formula & symmetry & case & theory & result \\
\hline
HgxV1−xSe (x = 0.867) & No. 216 & random solid solution & r2SCAN+rVV10 & mixing energy 2.5 meV atom⁻¹; solid-solution interaction parameter W 0.042 eV per shared site; net spin magnetization 0.19 μB per atom; D_calc 7.60 g/cm3; departure of the cell volume from Vegard's law (positive if larger) 0.4 % \\
pyrochlore Pt2Bi2O7 & - & - & r2SCAN with HSE06 band edges & p-type pinning energy E_pin(p) − E_VBM 0.95 eV; EC − EF at the n-type dopability limit 0.76 eV \\
MgSiO3 & Pbca & F on O's site, site 8c at 0.19 0.57 0.98 & r2SCAN with HSE06 band edges & (+/-) charge transition level above the VBM 5.62 eV; (+/-) charge transition level below the CBM 1.14 eV \\
Ti2Te3(10-2) surface & No. 11 & Te termination above Te, Ti and Ti & r2SCAN+rVV10 & tensile surface stress τ averaged over in-plane directions 0.2 N/m \\